trimolybdenum silicide (Mo<sub>3</sub>Si) (space group Pm-3n), F<sub>i</sub> center, 1 bar F<sub>2</sub> atmosphere, in the absence of compound formation
functional: RPBE on rescaled r2SCAN geometries
remark: not checked against measurements
log10 of the solubility in F atoms per host atom (100 °C): -36.7
log10 of the solubility in F atoms per host atom (400 °C): -22.0
log10 of the solubility in F atoms per host atom (800 °C): -15.2

titanium disilicide (TiSi<sub>2</sub>) (space group Cmcm), F<sub>i</sub> center, 1 bar F<sub>2</sub> atmosphere, in the absence of compound formation
functional: PBEsol on rescaled r2SCAN geometries
remark: not checked against measurements
log10 of the solubility in F atoms per host atom (100 °C): -12.9
log10 of the solubility in F atoms per host atom (400 °C): -9.1
log10 of the solubility in F atoms per host atom (800 °C): -7.2